DFT results

compound; theory; remark; result
B₂O₃ (01−11) covered by Ni (111); r2SCAN+rVV10; this method failed a lab check: a work of adhesion's change between two substrates; "ideal work of separation 0.68 J/m²; effective work of adhesion min(W_sep, 2γ_metal) 0.68 J/m²; θc 136 deg"
ScAl₃ (100)/Bi₂OS₂ (001) stack; r2SCAN+rVV10; this method failed a lab check: work of separation; ideal work of separation 1.40 J/m²
LuPd (110)/Ag₂O (110) stack; r2SCAN+rVV10; this method failed a lab check: work of separation; ideal work of separation 4.76 J/m²
P42/nmc ZrO2(001) on Pm-3m CsCl(100); r2SCAN+rVV10; -; "ideal work of separation 0.58 J/m²; minimum atom–atom distance between film and substrate 2.63 Å; interface dipole barrier 0.35 eV"
Li-terminated LiAlO₂ (101) covered by CuPd (110); r2SCAN+rVV10; this method failed a lab check: a work of adhesion's change between two substrates; "ideal work of separation 0.75 J/m²; effective work of adhesion min(W_sep, 2γ_metal) 0.75 J/m²; θc 128 deg"
P-4m2 InGaAs2(100) [zincblende (110)] on Fm-3m MnO(100); r2SCAN+rVV10; -; "ideal work of separation 0.63 J/m²; minimum atom–atom distance between film and substrate 2.24 Å; interface dipole barrier 0.79 eV"
Pnna SnWO4(010) on F-43m GaP(110); r2SCAN+rVV10; -; "ideal work of separation 0.41 J/m²; minimum atom–atom distance between film and substrate 2.92 Å; interface dipole barrier -0.62 eV"
As₂O₅ (100)/BiInO₃ (110) stack; r2SCAN+rVV10; -; "ideal work of separation 1.90 J/m²; minimum atom–atom distance between film and substrate 1.75 Å; interface dipole barrier 2.14 eV"